SrIr2B2 [No. 70], Al(B), site fraction 1/12 by r2SCAN+SOC (remark: doubtful: it includes the strain energy of another functional's geometry) → substitution energy 0.7 eV
ordered ScP0.5As0.5 [No. 166], Se(P), site fraction 1/13 by optPBE-vdW (remark: doubtful: it includes the strain energy of another functional's geometry) → substitution energy -0.8 eV